| crystal | space group | system | method | result | observed |
|---|---|---|---|---|---|
| (100)-oriented In2CuAgSe4 surface | I-42m, No. 121 | 5.9 Å thick film | r2SCAN+D3(BJ) | CBM depth below vacuum 4.84 eV | - |
| Ir3Sr2O8 | C2/m, No. 12 | nitrogen replacing oxygen (site 3 of 3), 1 in every 16 substituted | DFT (PBEsol) | mean density of states in a window of roughly ±0.4 eV centred on EF 0.440 states/eV per atom; electron spin polarization in an energy window around EF -1.52 %; net μ_spin per cell 0.658 μ_B; maximum local spin moment 0.159 μ_B | - |
| (110)-oriented Heusler Pd2MgSb surface | - | 11.4 Å thick film | r2SCAN+SOC | surface energy γ 0.77 J/m^2 | - |
| SrO2 | Pnma, No. 62 | - | DFT (PBEsol) | a 8.201 Å; cell length b 4.873 Å; c 5.145 Å; density 3.864 g/cm³; mean nearest-neighbor separation 1.824 Å; average distance between Sr and its 8 nearest neighbours 2.532 Å | SrO2 (tetragonal, I4/mmm): density = 4.78 g/cm³ (298 K) |